Computed values

Compound & Symmetry & Case & Method & Remark & Result \\
\hline
3C-carborundum & - & molybdenum incorporated on the silicon sublattice (MoSi), net spin 0 μB at charge +2 and 1 μB at charge +1 & HSE06 & - & mass-weighted displacement ΔQ between the charge states (+2/+1) 0.58 amu^½ Å; largest displacement of an atom between the charge states (+2/+1) 0.05 Å \\
w-aluminium nitride & - & osmium incorporated on the aluminum sublattice (OsAl), net spin 1 μB at charge +2 and 0 μB at charge +1 & HISS & - & mass-weighted displacement ΔQ between the charge states (+2/+1) 1.52 amu^½ Å; largest displacement of an atom between the charge states (+2/+1) 0.09 Å \\
wurtzite GaN & P63mc & Al on Ga's site next to interstitial H, net spin 1 μB at charge 0 and 0 μB at charge -1 & r2SCAN & one charge is never the lowest (negative U); the pair isn't bound at some charges & mass-weighted displacement ΔQ between the charge states (0/-1) 1.95 amu^½ Å; largest displacement of an atom between the charge states (0/-1) 0.18 Å \\
rutile (titanium(IV) oxide) & - & manganese incorporated on the titanium sublattice (MnTi), net spin 4 μB at charge -1 and 5 μB at charge -2 & r2SCAN & depends on the cell's size & mass-weighted displacement ΔQ between the charge states (-1/-2) 1.82 amu^½ Å; largest displacement of an atom between the charge states (-1/-2) 0.14 Å \\
monoclinic hafnium(IV) oxide & P21/c, No. 14 & vacancy–vacancy complex (VO–VHf), on the O site with 3 Hf neighbours at a mean 2.08 Å, net spin 0 μB at charge -2 and 1 μB at charge -3, in a metastable form at charge -3 & r2SCAN & - & mass-weighted displacement ΔQ between the charge states (-2/-3) 3.83 amu^½ Å; largest displacement of an atom between the charge states (-2/-3) 0.35 Å \\
β-trisilicon tetranitride & - & hydrogen–hydrogen complex (H_i–H_i), net spin 0 μB at charge +2 and 1 μB at charge +1 & HISS & one charge is never the lowest (negative U); the pair isn't bound at some charges & mass-weighted displacement ΔQ between the charge states (+2/+1) 1.95 amu^½ Å; largest displacement of an atom between the charge states (+2/+1) 1.43 Å \\
nitrogen substituting for oxygen near the interface of amorphous SiO2 on amorphous InGaZnO4 & - & 2.5 Å into the amorphous InGaZnO4 from interface 1, at a site bonded to 1 Ga + 1 In + 1 Zn & HSE06 & one site in one model; a metastable level; includes a wider rearrangement of the stack; not converged with the cell's size; this method missed its lab check; includes rebonding & mass-weighted displacement ΔQ between the charge states (+1/0) 26.4 amu^½ Å \\
c-elemental silicon & - & silicon–aluminum complex (Si_i–Al_Si), net spin 1 μB at charge +2 and 0 μB at charge +1 & DD-r2SCAN & it has rearranged away from the named sites & mass-weighted displacement ΔQ between the charge states (+2/+1) 0.27 amu^½ Å; largest displacement of an atom between the charge states (+2/+1) 0.01 Å \\
bixbyite diindium trioxide & Ia-3, No. 206 & vacancy–nitrogen complex (VIn–NO), on the In site with 6 O neighbours at a mean 2.19 Å, net spin 1 μB at charge +1 and 2 μB at charge 0, in a metastable form at charge +1 & r2SCAN & one charge is never the lowest (negative U) & mass-weighted displacement ΔQ between the charge states (+1/0) 4.24 amu^½ Å; largest displacement of an atom between the charge states (+1/0) 0.53 Å \\
β-gallium sesquioxide & C2/m, No. 12 & vacancy–fluorine complex (VGa–FO), on the Ga site with 4 O neighbours at a mean 1.84 Å and the O site with 3 Ga neighbours at a mean 1.91 Å, net spin 1 μB at charge -1 and 0 μB at charge -2, in a metastable form at charge -1 & HISS & - & mass-weighted displacement ΔQ between the charge states (-1/-2) 2.63 amu^½ Å; largest displacement of an atom between the charge states (-1/-2) 0.15 Å \\
boron nitride & F-43m, No. 216 & vanadium incorporated on the boron sublattice, net spin 1 μB at charge +1 and 2 μB at charge 0 & HISS & - & mass-weighted displacement ΔQ between the charge states (+1/0) 0.54 amu^½ Å; largest displacement of an atom between the charge states (+1/0) 0.05 Å \\
interstitial oxygen near the interface between amorphous Al2O3 and the underlying amorphous In3GaZn2O8 & - & 3.4 Å into the amorphous In3GaZn2O8 from interface 2, bonded to 1 In + 1 O + 1 Zn at charge 0, bonded to 1 In + 2 Zn at charge -2 & HSE06 & one site in one model; the glass itself may hold the carrier; the defect moves or rebonds away from this site; not converged with the cell's size; its depth differs with its charge; this method missed its lab check; includes rebonding & mass-weighted displacement ΔQ between the charge states (0/-2) 13.9 amu^½ Å \\
zinc telluride & F-43m, No. 216 & antimony incorporated on the zinc sublattice (SbZn), net spin 1 μB at charge 0 and 0 μB at charge -1 & DD-r2SCAN & - & mass-weighted displacement ΔQ between the charge states (0/-1) 12.47 amu^½ Å; largest displacement of an atom between the charge states (0/-1) 1.30 Å \\
α-aluminum(III) oxide & R-3c, No. 167 & vacancy–vacancy complex (VO–VO), net spin 1 μB at charge +1 and 0 μB at charge 0 & HISS & - & mass-weighted displacement ΔQ between the charge states (+1/0) 1.60 amu^½ Å; largest displacement of an atom between the charge states (+1/0) 0.15 Å \\
A-type lanthanum sesquioxide & - & copper incorporated on the lanthanum sublattice (CuLa), net spin 1 μB at charge +1 and 0 μB at charge 0 & DD-r2SCAN & it has rearranged away from the named sites; the same atoms are lower as another defect & mass-weighted displacement ΔQ between the charge states (+1/0) 3.67 amu^½ Å; largest displacement of an atom between the charge states (+1/0) 0.20 Å \\
zinc-blende GaAs & F-43m & interstitial W, net spin 1 μB at charge +1 and 0 μB at charge 0 & HISS & - & mass-weighted displacement ΔQ between the charge states (+1/0) 2.84 amu^½ Å; largest displacement of an atom between the charge states (+1/0) 0.15 Å \\
hafnium zirconate & Pc, No. 7 & hafnium vacancy (VHf), net spin 1 μB at charge -3 and 0 μB at charge -4 & r2SCAN & one charge is never the lowest (negative U) & mass-weighted displacement ΔQ between the charge states (-3/-4) 3.29 amu^½ Å; largest displacement of an atom between the charge states (-3/-4) 0.29 Å \\
alpha-SnO & P4/nmm & vacancy of O, net spin 1 μB at charge +1 and 0 μB at charge 0 & HSE06 & one charge is never the lowest (negative U) & mass-weighted displacement ΔQ between the charge states (+1/0) 3.37 amu^½ Å; largest displacement of an atom between the charge states (+1/0) 0.15 Å \\
oxygen vacancy (V_O) in the vicinity of the Al2O3/Si(001) interface & - & 2.3 Å into the amorphous Al2O3 from interface 2, the lower (001) face of Si against Al2O3, at a site bonded to 3 Al & HSE06 & one site in one model; one charge is only metastable; the glass itself may hold the carrier; includes a wider rearrangement of the stack; this method missed its lab check; includes rebonding & mass-weighted displacement ΔQ between the charge states (+1/0) 14.7 amu^½ Å \\
rutile GeO2 & P42/mnm & Zn on Ge's site, net spin 1 μB at charge -1 and 0 μB at charge -2 & r2SCAN & - & mass-weighted displacement ΔQ between the charge states (-1/-2) 0.85 amu^½ Å; largest displacement of an atom between the charge states (-1/-2) 0.05 Å \\
monoclinic zirconium(IV) oxide & P21/c, No. 14 & palladium incorporated on the zirconium sublattice (PdZr), net spin 1 μB at charge -3 and 0 μB at charge -4 & HISS & it has rearranged away from the named sites & mass-weighted displacement ΔQ between the charge states (-3/-4) 12.54 amu^½ Å; largest displacement of an atom between the charge states (-3/-4) 1.10 Å \\
indium gallium zinc oxide & P2/m, No. 10 & vacancy–aluminum complex (VZn–AlGa), with its cations ordered, net spin 1 μB at charge -1 and 0 μB at charge -2 & r2SCAN & one charge is never the lowest (negative U) & mass-weighted displacement ΔQ between the charge states (-1/-2) 1.04 amu^½ Å; largest displacement of an atom between the charge states (-1/-2) 0.07 Å \\
wurtzite ZnO & P63mc & Sb on Zn's site, net spin 0 μB at charge +3 and 1 μB at charge +2, in a metastable form at charge +2 & HSE06 & one charge is never the lowest (negative U) & mass-weighted displacement ΔQ between the charge states (+3/+2) 1.69 amu^½ Å; largest displacement of an atom between the charge states (+3/+2) 0.16 Å \\
tetragonal SrTiO3 & I4/mcm & Zn on Ti's site, net spin 0 μB at charge 0 and 1 μB at charge -1 & HSE06 & one charge is never the lowest (negative U); depends on the cell's size; may include a distortion of the host itself & mass-weighted displacement ΔQ between the charge states (0/-1) 5.48 amu^½ Å; largest displacement of an atom between the charge states (0/-1) 0.90 Å \\
zinc blende indium monophosphide & - & niobium incorporated on the indium sublattice (NbIn), net spin 0 μB at charge +2 and 1 μB at charge +1 & HISS & - & mass-weighted displacement ΔQ between the charge states (+2/+1) 1.60 amu^½ Å; largest displacement of an atom between the charge states (+2/+1) 0.06 Å \\